Relaxed structures from a DFT study of Ga on As's site near the interface of Al2O3 on cation-terminated In0.5Ga0.5As(001)

They can include metastable forms and reference structures, such as a clean host or a free molecule. Learned potentials proposed many of the starting structures, and made any amorphous part.

A periodic cell (Al58As47Ga29H2In28O98, charge -1, net moment 1 μB), relaxed in r2SCAN:
262
Lattice="11.849 0 0 0 11.7451 0 0.4268 0.5867 31.418" pbc="T T T"
In 6.538 5.629 0.022
In 0.476 0.112 0.07
Ga 9.104 3.135 0.098
O 7.883 10.596 0.14
Ga 2.681 3.309 0.245
In 11.445 6.598 0.276
In 6.139 0.064 0.465
Ga 2.916 9.168 0.859
Ga 8.985 9.273 0.853
As 4.401 4.738 1.503
As 7.663 1.812 1.651
As 10.268 4.706 1.655
As 7.546 7.463 1.739
As 1.699 1.663 1.822
As 1.563 7.461 1.823
As 10.563 10.775 1.878
As 4.433 10.623 2.005
In 0.06 3.208 3.115
In 5.938 3.266 3.074
Ga 9.036 0.36 3.216
Ga 3.124 6.074 3.178
Ga 8.895 6.069 3.239
In 6.01 8.953 3.28
In 0.095 9.108 3.312
Ga 3.018 0.339 3.395
As 1.712 4.622 4.604
As 7.655 10.53 4.599
As 4.479 1.789 4.702
As 10.325 1.825 4.702
As 7.537 4.622 4.682
As 4.351 7.575 4.719
As 10.313 7.559 4.658
As 1.699 10.535 4.784
In 6.055 0.228 6.112
Ga 3.053 3.207 6.139
In 0.117 6.106 6.09
Ga 8.972 9.063 6.113
In 11.9 0.294 6.162
Ga 8.938 3.214 6.172
In 5.99 6.12 6.17
Ga 3.04 9.06 6.218
As 7.605 1.71 7.615
As 1.686 1.75 7.6
As 4.392 4.652 7.624
As 10.356 4.665 7.581
As 1.662 7.57 7.617
As 7.603 7.619 7.592
As 4.439 10.538 7.602
As 10.315 10.523 7.593
Ga 3.05 0.261 9.046
Ga 9 6.144 9.03
Ga 8.967 0.242 9.08
In 5.995 3.175 9.086
In 11.924 3.192 9.096
Ga 3.029 6.108 9.084
In 11.89 9.034 9.071
In 6 9.061 9.097
As 4.405 1.699 10.539
As 10.337 1.696 10.543
As 7.643 4.671 10.468
As 4.407 7.556 10.528
As 1.657 10.533 10.461
As 7.604 10.526 10.547
As 1.663 4.67 10.558
As 10.333 7.551 10.564
Ga 2.983 9.04 11.909
In 6.037 0.275 12.032
Ga 3.029 3.173 11.99
Ga 8.979 3.22 11.972
In 6.076 6.119 11.98
Ga 8.941 9.022 12.004
In 11.935 11.949 12.013
In 11.935 6.104 12.1
As 4.369 10.473 13.333
As 1.62 1.745 13.443
As 4.476 4.63 13.378
As 10.304 10.466 13.447
As 7.632 1.796 13.464
As 10.318 4.605 13.525
As 7.606 7.578 13.521
As 1.663 7.676 13.485
Ga 3.025 11.953 14.748
Ga 3.061 6.103 14.797
In 5.937 9.098 14.891
Ga 8.967 11.988 14.865
In 5.972 3.19 14.983
Ga 9.029 6.125 15.029
In 11.741 8.944 15.044
In 11.816 3.092 15.104
Ga 1.92 4.41 16.034
As 1.593 10.595 16.218
As 4.542 1.395 16.294
As 7.423 10.732 16.273
As 4.446 7.522 16.354
As 10.347 1.437 16.522
As 7.671 4.525 16.491
As 10.392 7.393 16.676
Ga 8.772 9.078 17.434
Ga 2.891 9.015 17.53
Ga 3.108 2.82 17.634
In 6.431 6.445 17.722
In 0.51 0.394 18.05
Ga 8.898 2.78 17.967
In 1.739 5.713 18.182
O 1.549 7.817 18.217
In 6.128 0.35 18.289
O 7.392 8.147 18.377
O 1.669 2.061 18.656
O 7.859 1.485 18.936
O 4.368 3.327 18.967
H 9.661 3.649 19
O 3.08 10.01 19.015
O 8.77 10.15 19.095
O 4.415 0.722 19.627
O 3.423 6.014 19.561
Al 0.957 8.369 19.736
Al 7.279 9.29 19.733
O 5.853 10.311 19.72
O 0.864 4.641 19.841
Al 4.678 4.818 19.8
O 6.108 5.862 19.774
O 11.316 9.25 19.847
O 11.693 11.695 19.978
Al 1.22 2.939 20.115
Al 10.167 10.66 20.11
Al 4.13 10.788 20.131
Al 4.44 2.249 20.593
Al 8.057 1.494 20.746
O 11.932 7.101 20.721
O 11.521 2.503 20.835
O 6.333 2.236 20.926
O 2.319 8.346 20.908
O 9.622 0.534 21.102
O 2.672 2.927 21.13
Al 3.187 6.867 21.058
O 7.251 8.225 21.198
Al 0.538 5.548 21.285
Al 6.275 6.723 21.344
O 4.818 4.057 21.397
O 8.62 3.124 21.512
Al 10.934 8.442 21.476
O 9.546 9.689 21.522
Al 11.473 0.824 21.598
O 3.263 10.649 21.803
Al 10.35 3.302 21.943
Al 6.794 3.705 21.931
O 7.399 11.949 21.933
O 2.223 5.693 22.029
O 4.644 6.962 21.998
O 4.366 1.231 22.2
O 10.987 4.953 22.204
O 1.287 0.935 22.389
O 6.999 5.462 22.364
Al 2.194 9.301 22.418
Al 3.139 4.087 22.454
O 9.859 7.452 22.519
O 0.365 9.155 22.527
Al 6.045 1.112 22.619
Al 8.448 8.62 22.55
Al 9.028 11.48 22.791
Al 2.926 12.134 22.813
O 10.903 11.5 23.058
O 11.059 2.392 23.287
O 6.58 2.723 23.383
Al 10.306 6.052 23.476
O 1.642 3.774 23.605
O 2.903 8.119 23.598
O 4.207 4.765 23.72
O 8.543 10.005 23.741
Al 1.069 2.084 23.785
Al 3.824 6.57 23.823
O 8.885 1.177 23.947
O 7.595 7.719 23.875
Al 11.871 10.305 23.853
Al 7.31 6.009 24.057
O 1.85 10.372 24.078
O 8.991 5.204 24.252
O 6.213 0.478 24.387
O 2.834 1.32 24.356
O 11.78 6.385 24.425
Al 7.388 1.782 24.609
Al 1.208 5.125 24.728
O 5.293 6.821 24.758
Al 10.353 1.688 24.892
Al 2.435 8.994 25.072
Al 8.186 8.96 25.142
O 12.132 1.444 25.232
O 11.054 9.585 25.238
Al 5.085 4.664 25.256
O 6.842 4.81 25.266
O 2.651 5.965 25.253
O 6.371 9.563 25.427
O 9.497 7.593 25.572
Al 8.575 4.152 25.718
Al 11.427 7.795 25.701
O 10.27 3.367 25.795
Al 3.724 1.479 25.881
Al 5.419 8.171 25.91
Al 6.105 11.248 25.861
O 4.664 3.039 25.977
O 7.864 2.533 26.077
O 1.274 8.328 26.195
O 3.75 8.771 26.206
O 9.78 0.511 26.282
O 1.065 4.316 26.309
O 4.6 11.822 26.547
O 8.616 9.717 26.729
Al 10.31 10.521 26.707
Al 0.774 1.055 26.843
O 4.558 5.368 26.912
Al 2.649 5.116 27.021
O 11.172 6.578 27.046
O 2.426 1.503 27.126
Al 11.451 3.671 27.096
Al 9.407 6.662 27.064
O 6.605 7.479 27.088
O 12.127 11.183 27.069
O 6.974 12.065 27.217
O 8.758 5.051 27.264
Al 8.49 1.286 27.374
Al 2.624 8.11 27.583
Al 4.884 3.671 27.744
O 11.581 2.074 27.873
O 1.946 6.467 27.978
Al 5.628 6.338 28.129
Al 7.655 8.841 28.056
O 3.129 3.821 28.213
O 10.848 9.454 28.215
Al 12.137 6.214 28.446
O 4.194 7.574 28.392
Al 5.441 12.118 28.362
O 4.94 2.102 28.482
O 8.827 2.671 28.544
O 6.297 4.619 28.475
O 8.889 7.466 28.48
O 6.083 9.713 28.459
Al 0.388 10.418 28.624
Al 8.041 4.225 28.724
O 11.777 4.503 28.688
O 1.985 9.53 28.682
Al 3.106 1.962 28.765
O 9.258 12.054 28.829
Al 10.587 1.411 29.231
O 3.735 11.907 29.15
Al 5.21 8.566 29.436
Al 10.018 8.479 29.469
O 8.464 9.505 29.536
O 6.199 7.114 29.748
O 11.461 7.189 29.678
O 11.771 11.773 29.722
Al 3.045 10.477 29.762
Al 8.094 11.164 29.798
O 6.538 12.034 29.837
O 1.737 2.133 29.913
Al 0.658 3.54 30.024
O 8.344 4.754 30.435
O 10.911 2.68 30.568
O 4.191 9.377 30.585
H 4.135 3.237 30.685
O 1.511 4.655 31.067
O 10.477 8.809 31.188
O 2.145 10.773 31.241

A periodic cell (Al58As47Ga29H2In28O98), relaxed in r2SCAN:
262
Lattice="11.849 0 0 0 11.7451 0 0.4268 0.5867 31.418" pbc="T T T"
In 6.54 5.632 0.02
In 0.48 0.113 0.066
Ga 9.108 3.141 0.105
O 7.888 10.597 0.146
Ga 2.681 3.32 0.248
In 11.453 6.597 0.279
In 6.144 0.065 0.469
Ga 2.917 9.167 0.852
Ga 8.99 9.275 0.857
As 4.399 4.75 1.505
As 7.661 1.818 1.653
As 10.266 4.713 1.661
As 7.543 7.469 1.738
As 1.695 1.67 1.82
As 1.562 7.468 1.826
As 10.563 10.785 1.88
As 4.426 10.629 2
In 0.056 3.212 3.113
In 5.932 3.273 3.068
Ga 9.032 0.368 3.213
Ga 3.119 6.084 3.178
Ga 8.889 6.076 3.237
In 6.003 8.96 3.272
In 0.092 9.116 3.308
Ga 3.012 0.347 3.39
As 1.702 4.634 4.603
As 7.645 10.539 4.596
As 4.469 1.802 4.697
As 10.316 1.837 4.703
As 7.527 4.631 4.681
As 4.343 7.589 4.72
As 10.304 7.573 4.655
As 1.691 10.546 4.783
In 6.042 0.241 6.099
Ga 3.043 3.222 6.13
In 0.105 6.117 6.081
Ga 8.961 9.075 6.105
In 11.889 0.304 6.153
Ga 8.926 3.226 6.167
In 5.98 6.132 6.162
Ga 3.03 9.074 6.213
As 7.588 1.722 7.61
As 1.671 1.769 7.593
As 4.379 4.668 7.622
As 10.336 4.686 7.581
As 1.65 7.581 7.613
As 7.589 7.634 7.588
As 10.3 10.537 7.59
As 4.424 10.56 7.599
Ga 3.033 0.286 9.031
Ga 8.978 6.161 9.026
Ga 8.947 0.256 9.067
In 5.981 3.19 9.074
In 11.907 3.21 9.079
Ga 3.017 6.126 9.074
In 11.874 9.044 9.056
In 5.988 9.082 9.079
As 1.632 10.561 10.444
As 4.388 1.718 10.537
As 10.31 1.722 10.529
As 7.612 4.694 10.473
As 4.386 7.589 10.518
As 7.585 10.542 10.545
As 1.647 4.685 10.551
As 10.315 7.569 10.563
Ga 2.969 9.088 11.882
In 6.02 0.294 12.023
Ga 3.007 3.19 11.973
Ga 8.957 3.242 11.957
In 6.043 6.154 11.97
Ga 8.921 9.038 11.993
In 11.889 11.96 11.982
In 11.922 6.12 12.083
As 4.354 10.497 13.339
As 1.598 1.736 13.418
As 4.436 4.659 13.381
As 10.265 10.495 13.445
As 7.611 1.822 13.459
As 10.307 4.619 13.521
As 7.594 7.589 13.52
As 1.633 7.734 13.45
Ga 2.985 11.961 14.746
Ga 3.057 6.206 14.754
In 5.919 9.102 14.878
Ga 8.925 12.007 14.867
In 5.993 3.271 14.957
Ga 9.023 6.145 15.021
In 11.716 8.985 15.024
In 11.743 3 15.057
Ga 1.758 4.522 15.87
As 4.5 1.496 16.243
As 1.592 10.579 16.237
As 7.361 10.765 16.275
As 4.461 7.509 16.359
As 7.691 4.541 16.503
As 10.322 1.404 16.554
As 10.376 7.433 16.658
Ga 8.746 9.116 17.443
Ga 2.893 8.972 17.528
Ga 3.127 2.745 17.749
In 6.458 6.448 17.752
Ga 8.898 2.785 17.99
In 0.499 0.355 18.073
In 1.944 5.61 18.204
O 1.586 7.701 18.203
In 6.112 0.383 18.31
O 7.372 8.179 18.385
O 1.651 2.055 18.669
O 7.853 1.495 18.948
O 4.393 3.33 18.995
H 9.664 3.664 19.01
O 3.119 9.98 18.991
O 8.774 10.169 19.095
O 4.375 0.737 19.605
O 3.509 6.006 19.586
Al 0.938 8.289 19.7
O 5.864 10.353 19.737
O 0.906 4.631 19.817
Al 4.748 4.801 19.849
O 6.17 5.842 19.8
O 11.336 9.234 19.821
Al 7.281 9.315 19.756
O 11.7 11.69 20
Al 1.222 2.925 20.146
Al 10.182 10.65 20.118
Al 4.124 10.787 20.127
Al 4.447 2.227 20.643
O 11.906 7.068 20.703
Al 8.057 1.48 20.764
O 11.515 2.505 20.834
O 6.331 2.215 20.943
O 2.303 8.311 20.876
O 9.625 0.529 21.11
O 2.687 2.917 21.14
Al 3.205 6.859 21.078
O 7.257 8.234 21.204
Al 0.54 5.527 21.273
O 4.835 4.032 21.433
Al 6.304 6.723 21.37
O 8.617 3.112 21.526
Al 10.94 8.424 21.466
O 9.562 9.665 21.505
Al 11.47 0.83 21.627
O 3.249 10.625 21.776
O 7.405 11.934 21.947
Al 10.346 3.295 21.956
Al 6.805 3.688 21.961
O 2.226 5.674 22.009
O 4.664 6.951 22.003
O 4.37 1.173 22.21
O 10.994 4.94 22.204
O 1.296 0.934 22.391
O 7.004 5.45 22.387
Al 2.186 9.277 22.386
Al 3.138 4.083 22.475
O 9.867 7.44 22.514
O 0.367 9.136 22.52
Al 8.465 8.614 22.555
Al 6.048 1.08 22.651
Al 9.033 11.484 22.809
Al 2.915 12.083 22.839
O 10.907 11.485 23.058
O 11.068 2.364 23.277
O 6.574 2.7 23.403
Al 10.309 6.046 23.481
O 1.647 3.77 23.611
O 2.905 8.106 23.574
O 4.211 4.761 23.735
O 8.564 9.999 23.739
Al 1.088 2.074 23.798
Al 11.878 10.291 23.847
Al 3.84 6.568 23.852
O 7.61 7.717 23.872
O 8.891 1.18 23.956
O 1.87 10.377 24.044
Al 7.302 6.015 24.08
O 8.993 5.202 24.258
O 6.226 0.459 24.406
O 2.841 1.308 24.363
O 11.786 6.38 24.422
Al 7.393 1.77 24.634
Al 1.214 5.127 24.736
O 5.324 6.827 24.754
Al 10.362 1.686 24.904
Al 2.449 8.992 25.049
Al 8.2 8.957 25.146
O 12.14 1.442 25.238
O 11.066 9.583 25.237
Al 5.099 4.622 25.262
O 6.849 4.794 25.273
O 2.657 5.974 25.253
O 6.389 9.556 25.43
O 9.508 7.59 25.572
Al 8.588 4.149 25.723
Al 11.438 7.794 25.7
O 10.286 3.368 25.788
Al 3.728 1.461 25.895
Al 5.435 8.169 25.918
Al 6.114 11.233 25.883
O 4.678 3.012 25.985
O 7.879 2.531 26.093
O 1.288 8.332 26.174
O 3.761 8.772 26.182
O 9.787 0.508 26.285
O 1.078 4.316 26.312
O 4.605 11.806 26.56
O 8.629 9.716 26.73
Al 10.322 10.519 26.712
Al 0.776 1.056 26.854
O 4.57 5.354 26.902
Al 2.66 5.116 27.028
O 11.187 6.582 27.046
O 2.431 1.498 27.135
Al 11.46 3.676 27.099
Al 9.421 6.661 27.068
O 6.628 7.469 27.084
O 12.132 11.181 27.07
O 6.979 12.066 27.225
O 8.777 5.046 27.267
Al 8.499 1.279 27.385
Al 2.633 8.115 27.567
Al 4.894 3.663 27.754
O 11.584 2.079 27.875
O 1.956 6.473 27.974
Al 5.644 6.33 28.12
Al 7.668 8.836 28.059
O 3.14 3.821 28.216
O 10.856 9.454 28.22
O 4.21 7.575 28.362
O 6.092 9.705 28.449
Al 5.445 12.116 28.374
O 4.945 2.099 28.495
O 6.312 4.612 28.469
Al 12.149 6.219 28.45
O 8.902 7.464 28.483
O 8.855 2.667 28.555
Al 0.393 10.423 28.629
Al 8.057 4.221 28.728
O 11.787 4.508 28.689
O 1.992 9.531 28.67
Al 3.111 1.961 28.774
O 9.262 12.049 28.833
Al 10.578 1.428 29.234
O 3.739 11.906 29.158
Al 5.214 8.561 29.426
Al 10.027 8.478 29.475
O 8.469 9.501 29.542
O 6.198 7.106 29.742
O 11.47 7.192 29.682
O 11.772 11.783 29.719
Al 3.047 10.472 29.758
Al 8.1 11.159 29.805
O 6.542 12.024 29.843
O 1.742 2.141 29.92
Al 0.661 3.546 30.031
O 8.348 4.755 30.438
O 10.915 2.689 30.575
O 4.191 9.368 30.577
H 4.139 3.251 30.691
O 1.512 4.667 31.07
O 10.484 8.809 31.195
O 2.142 10.768 31.234

A periodic cell (Al58As47Ga29H2In28O98), relaxed in r2SCAN:
262
Lattice="11.849 0 0 0 11.7451 0 0.4268 0.5867 31.418" pbc="T T T"
In 6.547 5.633 0.022
In 0.478 0.117 0.062
Ga 9.114 3.14 0.105
O 7.896 10.6 0.133
Ga 2.679 3.319 0.246
In 11.451 6.61 0.279
In 6.153 0.07 0.457
Ga 2.929 9.179 0.86
Ga 8.995 9.282 0.854
As 4.402 4.753 1.515
As 7.666 1.821 1.659
As 10.273 4.72 1.665
As 7.551 7.477 1.748
As 1.696 1.677 1.828
As 1.567 7.48 1.832
As 10.567 10.79 1.887
As 4.441 10.643 2.006
In 0.067 3.231 3.125
In 5.942 3.28 3.078
Ga 9.04 0.378 3.225
Ga 3.125 6.096 3.189
Ga 8.901 6.086 3.247
In 6.017 8.976 3.284
In 0.103 9.128 3.32
Ga 3.025 0.361 3.397
As 1.707 4.656 4.629
As 7.654 10.556 4.62
As 4.48 1.814 4.718
As 10.325 1.853 4.714
As 7.537 4.642 4.695
As 4.351 7.608 4.732
As 10.316 7.585 4.673
As 1.705 10.562 4.796
In 6.057 0.261 6.132
Ga 3.053 3.239 6.149
In 0.118 6.147 6.119
Ga 8.977 9.09 6.124
In 11.906 0.327 6.165
Ga 8.938 3.241 6.186
In 5.991 6.151 6.171
Ga 3.045 9.097 6.233
As 7.605 1.744 7.648
As 1.685 1.785 7.617
As 4.388 4.693 7.637
As 10.346 4.701 7.609
As 7.601 7.648 7.605
As 4.437 10.58 7.637
As 10.319 10.561 7.606
As 1.664 7.622 7.653
Ga 3.049 0.315 9.072
Ga 8.978 0.272 9.097
In 5.99 3.225 9.098
In 11.928 3.233 9.105
Ga 3.033 6.151 9.101
Ga 8.984 6.179 9.052
In 6.009 9.095 9.107
In 11.904 9.109 9.1
As 7.614 4.722 10.515
As 1.647 10.625 10.527
As 10.346 1.735 10.568
As 4.395 1.765 10.572
As 1.66 4.716 10.58
As 4.417 7.597 10.557
As 10.338 7.601 10.567
As 7.61 10.557 10.572
Ga 2.999 9.103 11.906
In 6.041 0.328 12.024
Ga 3.025 3.246 12.026
Ga 8.966 3.244 11.967
Ga 8.962 9.056 12.011
In 11.96 0.335 12.108
In 6.048 6.158 12.053
In 11.922 6.156 12.098
As 4.375 10.537 13.336
As 7.625 1.837 13.478
As 10.32 4.625 13.513
As 4.42 4.691 13.481
As 1.681 7.716 13.473
As 10.305 10.522 13.472
As 1.637 1.906 13.583
As 7.632 7.626 13.569
Ga 3.07 0.289 14.756
Ga 8.979 0.309 14.877
Ga 3.036 6.226 14.895
In 5.974 9.193 14.884
In 5.946 3.193 15.001
Ga 8.939 6.008 14.995
In 11.856 9.063 14.994
In 11.84 3.367 15.273
As 1.616 10.705 16.24
As 4.54 1.424 16.337
Ga 2.044 4.588 16.32
As 7.463 10.783 16.301
As 4.525 7.605 16.351
As 10.336 1.564 16.498
As 7.616 4.541 16.537
As 10.348 7.47 16.554
Ga 2.882 9 17.396
Ga 8.753 9.134 17.494
Ga 3.154 2.925 17.661
In 6.396 6.459 17.798
In 0.423 0.519 18.021
Ga 8.869 2.803 18.002
O 1.508 7.927 18.18
In 6.098 0.39 18.299
In 11.942 6.373 18.442
O 7.42 8.15 18.404
O 1.671 2.096 18.601
O 7.853 1.492 18.947
O 4.452 3.268 18.981
H 9.633 3.713 19.006
O 2.847 9.975 19.082
O 8.78 10.165 19.122
O 3.468 5.993 19.493
O 4.357 0.672 19.616
Al 1.387 8.99 19.583
O 0.729 4.692 19.67
O 5.758 10.23 19.675
Al 4.66 4.8 19.791
O 6.142 5.81 19.803
Al 7.256 9.29 19.769
O 11.53 9.319 19.846
Al 1.184 3.002 20.019
O 11.693 11.76 19.963
Al 10.222 10.657 20.131
Al 4.071 10.758 20.139
O 11.701 6.938 20.515
Al 4.41 2.223 20.586
Al 8.042 1.475 20.763
O 11.514 2.54 20.801
O 6.306 2.184 20.934
O 2.258 8.272 20.945
Al 3.148 6.789 20.961
O 9.616 0.511 21.117
O 2.624 2.968 21.06
Al 0.487 5.496 21.238
O 7.234 8.21 21.207
O 4.801 4.016 21.398
Al 6.24 6.708 21.365
Al 11.017 8.37 21.377
O 9.614 9.565 21.424
O 8.596 3.103 21.508
Al 11.473 0.869 21.63
O 3.222 10.589 21.786
Al 10.327 3.287 21.938
Al 6.737 3.689 21.93
O 7.386 11.915 21.931
O 2.149 5.649 21.951
O 4.584 6.931 21.979
O 4.328 1.183 22.184
O 10.992 4.908 22.236
O 1.297 0.926 22.381
Al 3.109 4.081 22.427
O 6.96 5.442 22.379
O 9.921 7.414 22.504
Al 8.516 8.567 22.515
O 0.373 9.052 22.538
Al 2.19 9.224 22.459
Al 6.019 1.085 22.614
Al 9.023 11.494 22.81
Al 2.903 12.072 22.832
O 10.907 11.445 23.026
O 11.055 2.306 23.228
O 6.55 2.696 23.379
Al 10.312 6.034 23.498
O 1.647 3.749 23.604
O 2.915 8.093 23.634
O 4.189 4.755 23.699
O 8.589 9.973 23.685
Al 1.095 2.057 23.79
Al 3.851 6.562 23.806
O 7.634 7.698 23.849
Al 11.851 10.238 23.826
O 8.874 1.174 23.949
Al 7.293 6 24.064
O 1.844 10.342 24.057
O 8.98 5.186 24.248
O 2.832 1.277 24.363
O 11.793 6.359 24.438
O 6.205 12.199 24.381
Al 7.366 1.771 24.612
Al 1.222 5.106 24.731
O 5.328 6.813 24.729
Al 10.352 1.676 24.893
Al 8.211 8.943 25.11
Al 2.443 8.985 25.094
O 12.13 1.448 25.228
Al 5.072 4.631 25.241
O 11.061 9.559 25.239
O 6.831 4.781 25.259
O 2.668 5.943 25.254
O 6.389 9.544 25.4
O 9.512 7.568 25.561
Al 8.57 4.138 25.711
Al 11.44 7.771 25.706
O 10.275 3.356 25.771
Al 3.724 1.453 25.888
Al 5.435 8.157 25.898
Al 6.108 11.221 25.859
O 4.66 3.014 25.967
O 7.865 2.517 26.077
O 1.283 8.317 26.208
O 3.767 8.755 26.214
O 9.784 0.495 26.269
O 1.071 4.299 26.31
O 4.601 11.795 26.546
O 8.625 9.7 26.705
Al 10.319 10.505 26.704
Al 0.77 1.049 26.842
O 4.569 5.352 26.902
Al 2.656 5.105 27.022
O 2.425 1.488 27.128
Al 11.45 3.666 27.088
Al 9.414 6.646 27.06
O 11.179 6.564 27.053
O 6.609 7.464 27.082
O 12.13 11.174 27.064
O 6.976 12.049 27.206
O 8.766 5.033 27.258
Al 8.493 1.267 27.367
Al 2.633 8.095 27.597
Al 4.893 3.658 27.738
O 11.576 2.069 27.866
O 1.951 6.452 27.983
Al 7.66 8.83 28.041
Al 5.635 6.325 28.127
O 3.14 3.809 28.21
O 10.851 9.449 28.215
O 4.198 7.555 28.403
O 6.083 9.702 28.442
Al 5.443 12.1 28.359
O 4.946 2.087 28.472
O 8.849 2.655 28.543
O 6.306 4.605 28.472
Al 12.142 6.204 28.455
O 8.895 7.458 28.471
Al 0.389 10.418 28.625
Al 8.052 4.21 28.724
O 11.777 4.493 28.686
O 1.987 9.523 28.687
Al 3.111 1.953 28.762
O 9.261 12.038 28.815
O 3.739 11.9 29.149
Al 10.571 1.421 29.225
Al 5.217 8.559 29.433
Al 10.019 8.472 29.466
O 8.46 9.494 29.528
O 6.212 7.108 29.744
O 11.461 7.183 29.683
O 11.768 11.777 29.718
Al 3.048 10.471 29.764
Al 8.099 11.153 29.792
O 6.543 12.022 29.832
O 1.745 2.134 29.917
Al 0.66 3.537 30.024
O 8.351 4.747 30.435
O 10.913 2.68 30.572
O 4.2 9.376 30.586
H 4.146 3.258 30.694
O 1.509 4.659 31.066
O 10.48 8.814 31.186
O 2.153 10.78 31.244
